First-principles data

| formula | space group | system | functional | remark | result | observed |
|---|---|---|---|---|---|---|
| SiO2 | Ibam | (011) surface, ending in O over Si, from the bulk band edges | HSE06 hybrid DFT | - | IP 10.7 eV | SiO2 (amorphous): ionisation energy = 9.4 eV |
| (20-1)-oriented monoclinic K2MoO4 surface | C2/m | K termination above O, from the bulk band edges | r2SCAN meta-GGA | - | electron affinity 0.3 eV | - |
| rhombohedral Mg4TeSe3 | R3m | tellurium self-interstitial | DD-RSH-CAM | further charges may be stable | ε(0/-1) − E_v 2.81 eV; E_c − ε(0/-1) 0.42 eV | - |
| MgAl2O4 spinel | - | antisite magnesium on the aluminum sublattice | r²SCAN with HSE06 band edges | further charges may be stable | unpaired electron count at charge 0 1; unpaired electron count at charge -1 0.00 | - |
| tetragonal Al2CS | I-42d | carbon vacancy, under the most favorable growth conditions for the defect | r²SCAN with HSE06 band edges | further charges may be stable | defect formation energy at the valence band maximum (q = +3) -0.59 eV; defect formation energy at the valence band maximum (q = +2) -0.79 eV; defect formation energy at the valence band maximum (q = +1) 0.84 eV; defect formation energy at the valence band maximum (q = 0) 2.85 eV; defect formation energy at the valence band maximum (q = -1) 5.91 eV | - |
| monoclinic BaSrMgSi2O7 | P21 | europium incorporated on the strontium sublattice | r²SCAN with HSE06 band edges | - | ZPL (h⁺ capture at q = 0) 3.16 eV; relaxation energy for hole capture in charge state 0 0.95 eV; mean phonon energy ħω for hole capture at q = 0 56 meV; lower-bound Huang-Rhys factor for capture of a hole by the defect with charge 0 17.0; ΔE_b (classical, nonradiative hole capture, q = 0) 1.29 eV; vertical emission energy for radiative hole capture by the 0 state 2.21 eV | - |
| (10-1)-oriented monoclinic CrV3O9 surface | C2/c | O termination above O, from the bulk band edges | HSE06 hybrid DFT | - | electron affinity 6.7 eV | - |
| (001)-oriented orthorhombic La2Zn2O5 surface | Pnma | 2 O termination above 2 O, O and Zn | r2SCAN meta-GGA | - | outward relaxation of surface O atoms relative to the slab center -2.35 Å | - |